## cubic Y₂O₃ [Ia3̄], (V_Y–Ge_Y) defect complex, in the lowest form on its migration path
DFT-HSE06 results
remark: a rival form or path lies close; not checked against measurements
ΔV_rel (q = -2, EF = EV): -3.4 Å³
relaxation volume in charge state -2 with the Fermi level at the conduction band minimum: -12.7 Å³

## HfZrO4 [Pc], interstitial C, an ordered alloy, in the lowest form on its migration path
DFT-PBEsol results
remark: a rival form or path lies close; not checked against measurements
ΔV_rel (q = +4, EF = EV): 12.6 Å³
relaxation volume in charge state +4 with the Fermi level at the conduction band minimum: 21.5 Å³

## hcp Ru [P6₃/mmc], (V_Ru–W_Ru) defect complex, in the lowest form on its migration path
DFT-r2SCAN results
remark: a rival form or path lies close; the same calculation in PBEsol missed its lab check
trace of the relaxation volume tensor: -1.9 Å³

## MnP-type NiSi [Pnma], S_Si center
DFT-r2SCAN results
remark: not checked against measurements
trace of the relaxation volume tensor: 2.1 Å³
strain derivative of the formation energy under tensile biaxial strain in the (001) plane: -35 meV/%
dE_f/dε (uniaxial stress ∥ [100], tensile ε > 0): -2 meV/%

## wurtzite AlN [P6₃mc], (Hᵢ–O_N) defect complex, in its lowest form at each charge
DD-r²SCAN results
remark: not checked against measurements
relaxation volume ΔV_rel of the 0 charge state: 2.2 Å³
formation energy sensitivity to equibiaxial tensile strain in the (001) plane for the defect with charge 0, ∂E_form/∂ε: 1 meV/%
dE_f/dε (uniaxial stress ∥ [100], tensile ε > 0, q = 0): 0 meV/%

## cubic AlAs, (Hᵢ–Hᵢ) defect complex, in its lowest form at each charge
DFT-HSE06 results
remark: not checked against measurements
relaxation volume ΔV_rel of the 0 charge state: 4.7 Å³
biaxial strain coefficient of the defect formation energy ((001) plane, tensile positive), lowest value over all orientations, charge state 0: -35 meV/%
upper bound over defect orientations of the formation energy change per unit tensile biaxial strain in the (001) plane, defect charge 0: -18 meV/%
strain derivative of the defect formation energy for uniaxial stress along [110] (tensile strain positive), charge state 0, minimum over defect orientations: -17 meV/%
maximum ∂E_form/∂ε over orientations, uniaxial tension along [110] with lateral relaxation, charge state 0: -9 meV/%

## monoclinic ZrO₂ [P2₁/c], (Oᵢ–Hᵢ) defect complex, in its lowest form at each charge
DFT-HSE06 results
remark: not checked against measurements
ΔV_rel (q = +1, EF = EV): 3.5 Å³
relaxation volume in charge state +1 with the Fermi level at the conduction band minimum: 2.9 Å³
slope of defect formation energy vs. (001) biaxial tensile strain, charge state +1, Fermi level at VBM: -44 meV/%
strain derivative of the defect formation energy under uniaxial tension along [100], charge state +1, Fermi level at the VBM: 27 meV/%

## β-Ga₂O₃, Cl_O center, in its lowest form at each charge
DD-r²SCAN results
remark: not checked against measurements
ΔV_rel (q = +1, EF = EV): 9.6 Å³
relaxation volume in charge state +1 with the Fermi level at the conduction band minimum: 16.7 Å³
slope of defect formation energy vs. (001) biaxial tensile strain, charge state +1, Fermi level at VBM: -103 meV/%
strain derivative of the defect formation energy under uniaxial tension along [100], charge state +1, Fermi level at the VBM: -7 meV/%